{"compound": "LaCoSb2", "space_group": "P4/nmm", "system": "(101) surface, 11.9 Å film", "method": "HSE", "remark": "doubtful: it includes the strain energy of another functional's geometry", "surface energy [J/m²]": 0.77}
{"compound": "DyNbO4", "space_group": "C2/c", "system": "(010) surface, 10.9 Å film", "method": "GGA-PBEsol", "surface energy [J/m²]": 1.29}
{"compound": "cubic CuFeHf2(1 1 0) slab", "space_group": "Fm-3m, cubic", "system": "6.7 Å film", "method": "GGA-PBEsol", "surface energy [J/m²]": 1.96}
{"compound": "hexagonal FeNi3(0001) slab", "space_group": "P6_3/mmc, hexagonal", "system": "6.0 Å film", "method": "SevenNet-0 (machine-learned potential)", "surface energy [J/m²]": 1.72}